First-principles data

Q: What does r2SCAN+rVV10 give for Rb₂SeCl₆ [Fm-3m] (at 300 K)?
A: The cubic forces at classical thermal displacements percent of harmonic is 20, the four phonon percent of heat carrying phonons scattering is 26 and the tunnelling percent of conductivity is 21.

Task: estimate the DFT (r2SCAN) result for Al₂(CN₂)₃ [R-3c] (at 300 K).
Answer: cubic forces at classical thermal displacements percent of harmonic 13, four phonon percent of heat carrying phonons scattering 16 and tunnelling percent of conductivity 5

Q: What does r2SCAN+rVV10 give for SrCaMgBi₂ [Cmc2₁] (at 300 K)?
A: The cubic forces at classical thermal displacements percent of harmonic is 19, the four phonon percent of heat carrying phonons scattering is 12 and the tunnelling percent of conductivity is 5.

Task: estimate the DFT (r2SCAN) result for BaSi₄O₉ [P321] (at 600 K).
Answer: cubic forces at classical thermal displacements percent of harmonic 17, four phonon percent of heat carrying phonons scattering 9 and tunnelling percent of conductivity 27